DFT results

crystal; symmetry; theory; result
monoclinic AgTh₂(PO₄)₃; Cc; DFT (r2SCAN); "⟨V_Bader⟩(Ag) 21.9 Å3; ⟨V_Bader⟩(Th) 16.8 Å3; ⟨V_Bader⟩(P) 2.8 Å3; ⟨V_Bader⟩(O) 14.5 Å3"
K(NH3)2S; C2/c; r2SCAN+rVV10; "⟨V_Bader⟩(K) 21.6 Å3; ⟨V_Bader⟩(N) 18.5 Å3; ⟨V_Bader⟩(H) 3.9 Å3; ⟨V_Bader⟩(S) 30.8 Å3"
tetragonal La₂YAg; P4mm; DFT (r2SCAN); "⟨V_Bader⟩(La) 34.2 Å3; ⟨V_Bader⟩(Y) 23.6 Å3; ⟨V_Bader⟩(Ag) 32.6 Å3"
Sc3HfPt4; Pmmm; DFT (r2SCAN); "⟨V_Bader⟩(Sc) 10.2 Å3; ⟨V_Bader⟩(Hf) 12.5 Å3; ⟨V_Bader⟩(Pt) 25.1 Å3"
tetragonal Ba₄MnSb₄; P4₂/nmc; r2SCAN+rVV10; "⟨V_Bader⟩(Ba) 31.3 Å3; ⟨V_Bader⟩(Mn) 15.9 Å3; ⟨V_Bader⟩(Sb) 53.8 Å3"
CaIr4Zn8; I4/mmm; DFT (r2SCAN); "⟨V_Bader⟩(Ca) 12.8 Å3; ⟨V_Bader⟩(Ir) 20.8 Å3; ⟨V_Bader⟩(Zn) 13.5 Å3"
monoclinic C₈H₉F₈N₄NiP; C2/c; r2SCAN+rVV10; "⟨V_Bader⟩(Ni) 8.9 Å3; ⟨V_Bader⟩(C) 9.1 Å3; ⟨V_Bader⟩(P) 2.2 Å3; ⟨V_Bader⟩(N) 12.5 Å3; ⟨V_Bader⟩(H) 4.4 Å3; ⟨V_Bader⟩(F) 14.0 Å3"
tetragonal Sc₂MgGa₂; P4/mbm; DFT (r2SCAN); "⟨V_Bader⟩(Sc) 13.0 Å3; ⟨V_Bader⟩(Mg) 10.3 Å3; ⟨V_Bader⟩(Ga) 31.5 Å3"
orthorhombic Ta₆VW; Cmmm; DFT (r2SCAN); "⟨V_Bader⟩(Ta) 17.5 Å3; ⟨V_Bader⟩(V) 12.7 Å3; ⟨V_Bader⟩(W) 20.9 Å3"
rhombohedral ordered Sr₁.₇₅Ca₀.₂₅CoFeO₆; R3m; r2SCAN+U; "⟨V_Bader⟩(Sr) 14.9 Å3; ⟨V_Bader⟩(Ca) 11.8 Å3; ⟨V_Bader⟩(Co) 6.8 Å3; ⟨V_Bader⟩(Fe) 6.6 Å3; ⟨V_Bader⟩(O) 11.6 Å3"
tetragonal Sc₂PtGa₂; P4/mbm; DFT (r2SCAN); "⟨V_Bader⟩(Sc) 11.5 Å3; ⟨V_Bader⟩(Pt) 27.4 Å3; ⟨V_Bader⟩(Ga) 19.3 Å3"
monoclinic KCdUTe₃; P2₁/m; r2SCAN+rVV10; "⟨V_Bader⟩(K) 22.9 Å3; ⟨V_Bader⟩(Cd) 22.2 Å3; ⟨V_Bader⟩(U) 24.5 Å3; ⟨V_Bader⟩(Te) 48.1 Å3"
orthorhombic SrCo₂Al₅; Immm; DFT (r2SCAN); "⟨V_Bader⟩(Sr) 18.9 Å3; ⟨V_Bader⟩(Co) 31.2 Å3; ⟨V_Bader⟩(Al) 11.7 Å3"
trigonal NaLiRhCl₆; P3̄1c; DFT (r2SCAN); "⟨V_Bader⟩(Na) 9.3 Å3; ⟨V_Bader⟩(Li) 3.5 Å3; ⟨V_Bader⟩(Rh) 12.7 Å3; ⟨V_Bader⟩(Cl) 29.4 Å3"
C15H10O6Zn; P2/c; r2SCAN+rVV10; "⟨V_Bader⟩(Zn) 9.7 Å3; ⟨V_Bader⟩(H) 5.2 Å3; ⟨V_Bader⟩(C) 9.8 Å3; ⟨V_Bader⟩(O) 16.1 Å3"
trigonal ordered W₀.₅Mo₀.₅SeS; P3̄m1; r2SCAN+rVV10; "⟨V_Bader⟩(W) 13.0 Å3; ⟨V_Bader⟩(Mo) 13.4 Å3; ⟨V_Bader⟩(Se) 23.2 Å3; ⟨V_Bader⟩(S) 21.5 Å3"